Computed values

Calculations on ScGaAlN3 (P6_3mc, No. 186) with r2SCAN meta-GGA yield an average volume per atom of 12.0 Å3/atom.

With PET-OMAD-S (machine-learned potential), we obtain for Ga4AlBN6 (R3, No. 146) (external pressure of 2 GPa) an average volume per atom of 10.1 Å3/atom.

With optPBE-vdW, we obtain for Fr2K2OI2 (I4/mmm, No. 139) a harmonic mean of the directional hole effective masses of 1.914 m_e, an elastic stiffness c11 of 25.28 GPa, an elastic stiffness c12 of 12.56 GPa, an elastic stiffness c13 of 4.13 GPa and an elastic stiffness c33 of 23.70 GPa.

Calculations on Cd3ZnSTe3 (R3m, No. 160) (-3% biaxial strain parallel to (11-20)) with Stillinger-Weber (force field) yield a strain energy of 15.64 meV atom⁻¹ and a mean in-plane normal stress in the tension-positive convention of -2.858 GPa.

Calculations on Ca4Zn3CdSi4 (Imm2, No. 44) with r2SCAN meta-GGA (remark: doubtful: the cell and its end members may not have kept one structure) yield an excess enthalpy over a mechanical mixture of P63/mmc CaZnSi and P63/mmc CaCdSi of 10.89 meV atom⁻¹.

Calculations on Zr2NbC2N (P-3m1) with vdW-DF-cx yield a near-Fermi-level density of states (DOS, window half-width ≈ 0.2 eV) of 0.249 states/eV per atom.

Calculations on Sc6CoO12 (R-3, No. 148) with SevenNet-l3i5 (machine-learned potential) yield a min. optical phonon freq. at Γ (imag. as negative) of -224.9 1/cm.

With HSE06 hybrid DFT, we obtain for AgCuS (copper silver sulfide) (P6_3/mmc, No. 194) (cell parameters taken from NaCuS) a min. optical phonon freq. at Γ (imag. as negative) of -37.05 1/cm.

Calculations on Al5N2As3 (R3m, No. 160) (external pressure of 3 GPa) with HSE03 yield a theoretical bandgap of 0.00 eV.

With HSE06 hybrid DFT, we obtain for Ti3GeO8 (P-4m2, No. 115) (cell parameters taken from Sn3GeO8) a theoretical bandgap of 3.49 eV.

With HSE03+SOC, we obtain for SrCaTi2O6 (Imm2, No. 44) an average volume per atom of 11.5 Å3/atom.

With MACE-MPA-0 (machine-learned potential), we obtain for NbAg5 (P4/mmm, No. 123) (remark: without LO-TO splitting) a highest-frequency Γ mode without LO–TO splitting of 157 1/cm.